DFT results

With r2SCAN+rVV10, we obtain for the reaction SiCl4(g) → SiCl3* + Cl* (dissociative adsorption) at the two atoms of one dimer (bare Si and bare Si) on otherwise passivated Si(001)-(2×1):Cl surface (2.36 nm² supercell) (remark: not checked against measurements) a ΔE_ads of the pre-reaction complex (negative when bound) of -0.49 eV and a ΔE from reactants at infinite separation to product of -2.11 eV.
With HSE06-D3(BJ)//r2SCAN+rVV10, we obtain for the etch step (*O)2SiF2 + HF(g) → (*O)SiF3 + *OH (HF breaking the Si-O back bond; once the site has reacted with 1 HF) on hydroxylated low-cristobalite SiO2(101) with 4.9 non-geminal silanols per nm² (1.63 nm² surface cell) (remark: not checked against measurements) a ΔE_ads before reaction (negative if bound) of -0.62 eV, a reaction energy ΔE_r from the isolated reactants to the product of -0.19 eV and a reaction energy relative to the separated reactants, at the most favorable site found of -0.39 eV.
Calculations on the reaction SiHCl3(g) → SiHCl2* + Cl* (dissociative adsorption) at the two atoms of one dimer (bare Ge and bare Ge) on otherwise H-covered Si(001) with a (2×1) reconstruction (2.36 nm² surface cell) with RPBE//r2SCAN+rVV10 (remark: not checked against measurements) yield an adsorption energy of the reactant before it reacts (negative values mean binding) of 0.15 eV and an overall reaction energy, from the separated reactants to the product of -0.69 eV.
With RPBE//r2SCAN+rVV10, we obtain for the etch step (*N)2(*NH)ZrF + H2O(g) → (*N)2ZrF(OH)···*NH2 (H2O adding across the Zr-N back bond (to *NH); Zr in place of the reacting Si atom; the site also has a dative bond to *NH) on β-Si3N4(0001) with 6.0 NH2 and 6.0 NH per nm² (1.50 nm² cell) (remark: not checked against measurements) a ΔE_ads prior to reaction (< 0 when bound) of -0.01 eV and an energy of the product state with respect to the non-interacting reactants of -0.36 eV.
Calculations on the reaction O-H* + SnI4 → O-SnI3* + HI (first ligand exchange) on hydroxylated β-Ga2O3(010) with a terminal-OH coverage of 5.8 per nm² and a bridging-OH coverage of 5.8 per nm² (1.37 nm² surface cell) with r2SCAN+rVV10 (remark: not checked against measurements) yield an adsorption energy of the reactant before it reacts (negative values mean binding) of -1.49 eV, a reaction energy from separated reactants to separated products of -0.16 eV, a reaction energy at the most stable site found, from separated reactants to separated products of -0.59 eV, a ΔE_rxn from the separated reactants to the adsorbed products, prior to desorption of -0.69 eV and an E_des of the gaseous product of 0.52 eV.
With RPBE//r2SCAN+rVV10, we obtain for the reaction C2H4(g) → C2H4* (addition to dangling bonds; one C atom bonds to each site) at an atom of a step's edge and the lower terrace's nearest (bare C and bare Si) on otherwise H-terminated 4H-SiC(0001) with bilayer steps (2.62 nm² surface cell) (remark: not checked against measurements) an adsorption energy of the reactant before it reacts (negative values mean binding) of 0.09 eV and an overall reaction energy, from the separated reactants to the product of -2.84 eV.